formula, symmetry, system, theory, remark, result
GeSe2 (amorphous), -, "reaction Se-Se + HBr → Se-Br + H-Se of one molecule with one Se-Se bond, at one 2.41 Å bond picked for a low transition state, with the attacked Se bonded to 1 Ge and 1 Se, and the leaving Se to 1 Ge and 1 Se at an angle of 86° to the bond, at the transition state", r2SCAN+rVV10, a learned potential made the glass, "imag. freq. (rest of host fixed) 58 1/cm; distance of the leaving Se from the Se under attack 3.61 Å; Se–Br distance (attacked atom to the molecule's Br) 2.83 Å; Br–H distance (Br from the molecule, H the transferred atom) 2.36 Å; distance d(Se–H) between the leaving and transferred atoms 1.48 Å"
amorphous HfO2 with 6.7 OH per nm², -, "band of the O-H stretch of weakly hydrogen-bonded OH bonded to two Hf (one mode per cell) at the reacting site after the step O-H* + O-HfCl3* → (O)2HfCl2* + HCl (earlier: HfCl4 binds at O-H and loses Cl as HCl), 1.2 nm² cell", r2SCAN+rVV10, "such values missed their lab check in r2SCAN+rVV10; one small patch, and a learned potential made the glass; the product may have lower forms", harmonic vibrational wavenumber ν̃ 3638 1/cm; ω_harm (D in place of H) 2648 1/cm
intermetallic OsAl, #221, "gold substituting for aluminum (AuAl), element-rich limits at μ_i = μ_i(pure element) or where a vacancy formation energy reaches zero, other compounds neglected", RPBE on r2SCAN geometries, not checked against measurements, "defect formation energy of dissolved Au, Os-rich chemical potentials, bulk Au reference 2.14 eV; defect formation energy of dissolved Au, Al-rich chemical potentials, bulk Au reference 2.87 eV"
the reaction H2* → 2 H* on Si-terminated tetragonal WSi2(112) precovered with 14.5 Si per nm², -, 1.24 nm² cell, optB88-vdW//rev-vdW-DF2, the same calculation in rev-vdW-DF2 missed its lab check on clean surfaces' barriers; the surface itself rearranges; the layer rearranges into a lower form than its reference; an adsorbed state may be short-lived; the search may have missed a lower arrangement of the layer, E_a from the adsorbed reactant 0.54 eV